orthorhombic TiCu (Amm2), -2% [100] uniaxial strain | revTPSS | density of states within about 0.2 eV of the Fermi level 1.018 states/eV per atom
rhombohedral Na3GdCl6 (R-3) | PBE+U | volume 28.0 Å³ per atom
hexagonal Th2CoAu3 (P-6m2) | r2SCAN+rVV10 | density of states within about 0.2 eV of the Fermi level 0.840 states/eV per atom | spin polarisation near the Fermi level -25.90 % | largest spin moment on one atom 1.826 μB
orthorhombic CoNiB (Fmmm), (100) biaxial strain, ε = -2.4% | DFT (PBEsol) | magnetic moment 0.17 μB per atom